First-principles data

formula & case & method & remark & d(N–H) at the TS (bond formed) [Å] & transition-state interatomic distance of the In–H bond broken in the reaction [Å] & transition-state interatomic distance of the In–N bond broken in the reaction [Å] & lower limit of the transition-state imaginary frequency [cm⁻¹] \\
\hline
InN(0001) surface with spectator H adatoms away from the reaction site & reaction NH2* + H* → NH3(g) (recombinative desorption) at two neighbouring top atoms (In-NH2 and In-H), three-quarters of the surface atoms H-terminated, A = 1.30 nm² per cell & r2SCAN+rVV10 & the surface rearranged as it relaxed & 1.69 & 1.86 & 3.91 & 944 \\